DFT results

RPBE on rescaled rev-vdW-DF2 geometries gives the In_Ir defect 0.6 Å beneath the Si-terminated (011) surface of IrSi (axes b < a < c, In relaxes off the site) (remark: the same calculation in rev-vdW-DF2 missed its lab check on pure metals) a formation energy of substitutional In at the Ir site relative to InH₃(g) − 3/2 H₂(g) and Ir(s) of -1.21 eV.

ωB97M-V//r2SCAN+rVV10 predicts that adsorbed H₂O on a bare monoclinic ZrO₂ (001) surface (coverage 0.93 per nm², reacted: split into OH (on Zr) and H (on O), 1 O-H bond opened) (remark: the surface is metastable, as it has a lower form; other products may be lower) has an adsorption energy with surface reaction, referenced to the gas-phase molecule (exothermic negative) of -2.58 eV.

rev-vdW-DF2 predicts that CHCHCHC(ads) → CHCHC(ads) + CH(ads) on Al-terminated theta-CuAl₂(001) (remark: not checked against measurements) has an energy of reaction with all species adsorbed separately of -0.27 eV.

ωB97M-V//r2SCAN+rVV10 gives AlMe2Cl adsorbed on amorphous Al2O3 with 7.2 OH per nm² (coverage 0.90 per nm², intact) (remark: not checked against measurements; one small patch, and a learned potential made the glass; the surface is metastable, as it has a lower form; a bond of the surface opens) an adsorption energy relative to ½ [AlMe2Cl]2 of -1.60 eV.

r2SCAN+rVV10 gives the reaction Ru(dmbd)(CO)3 → C9H9O3Ru* + H* (by C-H scission, on the surface's metal atoms; Ru(dmbd)(CO)3 = tricarbonyl(2,3-dimethylbutadiene)ruthenium) on Ru(0001) + (2×2)-O_hcp at θ = 1/4 (1.01 nm² cell) (remark: not checked against measurements) a reaction energy from the separated reactants to the adsorbed products of -2.38 eV.

DFT (PBEsol) gives a 5-atom Ir cluster on bare AlN(10-10) (lowest form found, unreacted with the surface) (remark: the same calculation in r2SCAN+rVV10 missed its lab check; a larger cell may hold a lower, longer shape) an average adatom–adatom binding energy per atom of the cluster, isolated-adatom reference (positive = attractive) of 1.71 eV, a single-atom removal energy, referenced to an isolated adatom on the surface of 2.35 eV, an energy per atom above the bulk-metal reference of 2.15 eV, an average binding energy per atom of the supported cluster, free-atom reference (positive = bound) of 6.23 eV and a fragmentation energy into adsorbed clusters of 3 and 2 atoms of 2.14 eV.

r2SCAN+rVV10 gives Mn adatom on free-standing O-doped 1H-MoTe₂ monolayer (one upper-face Te replaced by O) (where it lands from below) (remark: this method missed its lab check) a z − z_mid, with z_mid the mid-plane of the sheet of -3.56 Å.

r2SCAN meta-GGA gives an O atom (bonded to 1 In, 1 Ga and 2 Zn; 2.77 Å from the defect) at an O vacancy holding one H (charge +1; as H on metal; the missing O was bonded to 1 In, 1 Ga and 1 Zn; nearest metals Ga at 1.6 Å, Zn at 2.0 Å, In at 2.4 Å, Zn at 3.5 Å and Zn at 3.7 Å) in amorphous 2:1:2 indium-gallium-zinc oxide (remark: such values missed their lab check; a learned potential made the glass) a C_Q (e²qQ/h) of ¹⁷O of 1.88 MHz and a quadrupolar asymmetry parameter ηQ of 0.60.

HSE06 hybrid DFT predicts that the Zn_{Si} defect in 4H-SiC (4H polytype, charge -1, spin 1/2, on the hexagonal site of Si, about Cs symmetry, nucleus: C with 3 Si at 1.82 to 1.83 Å and 1 Zn at 2.00 Å, 3.35 Å from the atom with the most spin, mean of 2 alike) has an isotropic ¹³C hyperfine coupling constant of 7.46 MHz, a dipolar ¹³C hyperfine coupling constant T (A∥ = a_iso + 2T) of 7.12 MHz, a net unpaired spin inside the atomic Voronoi polyhedron of 0.068 electrons, a net s-electron spin within the atom's projector augmented-wave sphere of 0.003 electrons and a PAW-sphere p spin population of the atom of 0.039 electrons.

rev-vdW-DF2 predicts that an adlayer of Cp on Si-terminated PtSi(011) (axes b < a < c) (1.58 nm² cell) has a work function at an adsorbate density of 2.5 nm⁻² of 3.95 eV, an average QTAIM (Bader) charge per adsorbate at 2.5 nm⁻² of -1.18 e, a work function at an adsorbate density of 3.2 nm⁻² of 4.09 eV, an average QTAIM (Bader) charge per adsorbate at 3.2 nm⁻² of -0.96 e, a work function at an adsorbate density of 3.8 nm⁻² of 4.17 eV and an average QTAIM (Bader) charge per adsorbate at 3.8 nm⁻² of -0.79 e.

r2SCAN + T-matrix and Boltzmann transport gives the Sn_{In} defect in zinc-blende InP (charge +1, no free-carrier scattering) (remark: this method missed its lab check on dopants that give free carriers; the defect's scattering is probably a little low) a κph (T = 300 K, n_def = 1 × 10¹⁷ cm⁻³) of 64.2 W m-1 K-1, a kL (300 K, defect conc. 1e18 cm⁻³) of 64.1 W m-1 K-1, a κL at 300 K with 1 × 10¹⁹ defects/cm³ of 62.6 W m-1 K-1, a 300 K lattice thermal conductivity at a defect density of 1E20 cm-3 of 52.7 W m-1 K-1 and a lattice thermal conductivity at 300 K for a defect concentration of 1 × 10²¹ cm⁻³ of 29.3 W m-1 K-1.

r2SCAN-D4//ωB97X-D3(BJ) predicts that the gas-phase dissociative ionization e⁻ + Hacnac → CH3NHC(CH2)CHC(O)CH3 + H⁺ + 2 e⁻ (parent molecule: 4-methylamino-3-penten-2-one) has a reaction threshold energy from thermochemistry at 0 K of 17.27 eV.

r2SCAN+rVV10 gives the reaction O-H* + LaCp3 → O-La(C5H5)2* + CpH (LaCp3 = tris(cyclopentadienyl)lanthanum) on a-SiO₂ (4.1 OH/nm²) (1.45 nm² cell) (remark: one patch of a glass that a learned potential made; the slab has a lower form) a dTS(H–C) of the bond formed in the reaction of 1.37 Å, a dTS(La–O) of the bond formed in the reaction of 2.61 Å, a dTS(O–H) of the bond cleaved in the reaction of 1.26 Å, a smallest of the 5 scissile lanthanum–carbon bond distances at the transition state of 2.94 Å, a longest of the 5 scissile La–C bond lengths in the TS geometry of 3.23 Å and a lower bound on the imaginary frequency of the transition state of 980 1/cm.

r2SCAN+rVV10 predicts that the reaction MoO2Br2 → MoO2Br* + Br* at a full inhibitor layer of acetic acid (bound by AcOH → C2H3O* + O* + ½ H2; 3.9 per nm²), less one molecule per cell, on bare Mo(110) (1.54 nm² cell) (remark: not checked against measurements) has a reaction energy from the separated reactants to the adsorbed products of -3.28 eV.

r2SCAN meta-GGA predicts that an O atom (bonded to 3 In; 1.72 Å from the defect) at interstitial H (charge +1; as a hydroxyl; nearest metals In at 2.5 Å, In at 2.7 Å, In at 2.8 Å, In at 2.8 Å and In at 2.9 Å) in In-Zn-O in the amorphous phase (In:Zn at. ratio 5:1) (remark: such values missed their lab check; a learned potential made the glass; the sign means little, as η is near 1) has a C_Q (e²qQ/h) of ¹⁷O of 3.64 MHz and a quadrupolar asymmetry parameter ηQ of 1.

scalar-relativistic LDA predicts that the C + Ir system (two neutral atoms in free space) (lowest electronic state found, relative to the separate atoms) (remark: not checked against measurements) has an E_int at R = 0.5 Å of 700.9 eV, an E_int at R = 0.6 Å of 387.9 eV and an E_int at R = 0.7 Å of 216.9 eV.

r2SCAN with semicore states predicts that a Ga atom (bonded to 4 O at 1.83 to 1.87 Å) in amorphous InGaZnO4 of low density (5.24 g/cm³) (defect-free, quenched sample 4) (remark: such values missed their lab check; a learned potential made the glass) has a C_Q (e²qQ/h) of ⁷¹Ga of 12.3 MHz.

scalar-relativistic r2SCAN gives an isolated pair of neutral Sb and Ir atoms (lowest electronic state found, classical scattering by the repulsive part of the potential, Ir striking Sb at rest, by laboratory energy) (remark: not checked against measurements) a nuclear contribution to the stopping cross section at 258 eV of 692 eV Å², a nuclear contribution to the stopping cross section at 774 eV of 1380 eV Å², a nuclear contribution to the stopping cross section at 2579 eV of 2650 eV Å² and a nuclear contribution to the stopping cross section at 7736 eV of 4480 eV Å².

scalar-relativistic LDA predicts that an isolated pair of neutral Sr and Cs atoms (lowest electronic state found, relative to the separate atoms) (remark: not checked against measurements) has an E_int at R = 2.4 Å of 3.378 eV, an E_int at R = 2.6 Å of 2.084 eV, an E_int at R = 2.8 Å of 1.362 eV, an E_int at R = 3 Å of 0.923 eV, an E_int at R = 3.25 Å of 0.586 eV and an E_int at R = 3.5 Å of 0.320 eV.

PBEsol + transition-state theory with r2SCAN vibrations predicts that Al₄Ca [I4/mmm] (0.2 at.% excess Al) (remark: the same calculation in r2SCAN missed its lab check on diffusion in compounds; a lower path may exist) has an activation energy for net-transport (non-tracer) diffusion of Ca along the c axis at 300 °C of 4.94 eV, a log₁₀(Dc / cm² s⁻¹) for net Ca transport at 100 °C (non-tracer) of -60.8, a log₁₀(Dc / cm² s⁻¹) for net Ca transport at 300 °C (non-tracer) of -37.5 and a log₁₀(Dc / cm² s⁻¹) for net Ca transport at 400 °C (non-tracer) of -31.1.

harmonic transition-state theory on rev-vdW-DF2 gives the reaction CH₂CHCCH* + O* → CHCHCCH* + OH* on the Ir(211) surface (remark: this method missed its lab check on barriers) a log10 of the forward rate coefficient in s⁻¹ per surface site at 200 °C, for unit coverages of the reactants of -1.9, a log10 of the forward rate coefficient in s⁻¹ per surface site at 300 °C, for unit coverages of the reactants of 0.8, a log10 of the forward rate coefficient in s⁻¹ per surface site at 400 °C, for unit coverages of the reactants of 2.6 and a log10 kb (s⁻¹ per site, unit coverages) at 300 °C of 1.4.

r2SCAN with HSE06 band edges + a polaron self-interaction correction gives Bi on Pb's site in Pb2ZrTiO6 [R3m] (on the 3a site with 9 O neighbours at a mean 2.77 Å) (remark: a lower state may be missing; a charge may not be stable; such peaks were too low in GaN; this method missed its lab check on levels) a luminescence peak if a centre of charge 0 captures a hole radiatively of 2.55 eV.

r2SCAN+rVV10 gives polar orthorhombic (Pca21) ZrO₂ with La on 6.25% of the cation sites and Ta on 6.25% of the cation sites ((001) film at 0% biaxial strain, one quasi-random Zr28La2Ta2O64 cell) a mean Born charge of lanthanum of 4.36 e, a mean Born charge of zirconium of 5.39 e, a mean Born charge of tantalum of 6.29 e and a mean Born charge of oxygen of -2.69 e.

rev-vdW-DF2 predicts that MoO(NH₃)Cl₃* → MoO(NH₃)Cl₂* + Cl* on the Mo/N-terminated β-Mo₂N(001) surface (remark: this method puts whole depositions too far uphill) has an energy of reaction with all species adsorbed separately of 0.11 eV.

r2SCAN meta-GGA gives interstitial H in amorphous In-Ga-Zn oxide (In:Ga:Zn = 2:3:1) (charge -1, as a hydroxyl whose O is bonded to Ga at 2.18 Å, In at 2.21 Å, In at 2.45 Å, with the next O 2.47 Å from H) (remark: a learned potential made the glass; this method's wavenumbers just missed their lab check) a ν_O-H (harmonic) of 3670 1/cm, an oxygen–hydrogen bond length of 0.971 Å and a Bader charge of H of 0.57 e.

HSE06 (relaxed in HSE06) gives nitrogen incorporated in place of oxygen in an amorphous In-Ga-O network (In-to-Ga ratio of 1 to 1) (at an O site originally bonded to In at 2.05 Å, In at 2.06 Å, In at 2.09 Å) (remark: a learned potential made the glass; not checked against measurements, and a related check on crystals missed; one site in one model) an effective electron–electron correlation energy U of -0.13 eV.

r2SCAN+rVV10 predicts that MoO2Cl2 adsorbed on a full inhibitor layer of trimethoxy(propyl)silane (bound by Si(nPr)(OMe)3 → SiC5H13O2* + CH3O*; 1.3 per nm²) on bare C54 TiSi₂(001) surface (1.57 nm² cell) (remark: the slab has a lower form) has a closest O···Si contact, O of the molecule to Si of the surface of 1.75 Å, a closest O···Ti contact, O of the molecule to Ti of the surface of 1.84 Å, a closest Mo···Si contact, Mo of the molecule to Si of the surface of 2.37 Å and a height of the precursor Mo atom above the topmost heavy atom of the undisturbed layer of -2.1 Å.

ωB97M-V with measured sublimation enthalpies and rev-vdW-DF2's formation energy of the solid gives the reaction Co(CO)3(NO)(g) + 9/2 SiH2Cl2(g) → CoSi2(s) + 5/2 SiCl2(g) + 3 CO(g) + 4 HCl(g) + NH3(g) + H2O(g) (remark: this method missed its lab check) a ΔrH(298 K) of 1.61 eV.

binary-encounter-Bethe (BEB) theory on Hartree-Fock orbitals with an ωB97M-V threshold predicts that gaseous Se(NMe2)(OH) (name: (dimethylamido)(hydroxo)selenium) (remark: not checked against measurements) has a total electron-impact ionization cross section at 10 eV of 0.311 Å², a total electron-impact ionization cross section at 12 eV of 0.920 Å², a total electron-impact ionization cross section at 15 eV of 2.03 Å², a total electron-impact ionization cross section at 20 eV of 4.65 Å², a total electron-impact ionization cross section at 30 eV of 8.72 Å² and a total electron-impact ionization cross section at 50 eV of 12.2 Å².

DFT (PBEsol) gives the Co_{Pt} defect in Pt [Fm-3m] (remark: this method missed its lab check) a defect relaxation volume of -3.5 Å³, a slope of the defect formation energy versus biaxial strain in the (111) plane (tensile positive) of 49 meV/% and a strain derivative of the defect formation energy under uniaxial tension along [100] of 11 meV/%.

r2SCAN+rVV10 gives the reaction Ge-H* + PCl3 → Ge-Cl* + PHCl2 on H-capped germanium (100)-(2×1) surface, one H on each atom of the dimers (1.28 nm² cell) (remark: this method missed its lab check on barriers) an Ea from the adsorbed state of 1.14 eV and an energy of the transition state with respect to the separated reactants of 0.81 eV.

ωB97M(2) with measured sublimation enthalpies and rev-vdW-DF2's formation energy of the solid predicts that the reaction MoH2Cp2(g) + 5 SiH2Cl2(g) → MoSi2(s) + 3 SiCl2(g) + 5 C2H2(g) + 4 H2(g) + 4 HCl(g) (remark: the same calculation in ωB97M-V missed its lab check) has a ΔrH(298 K) of 15.55 eV.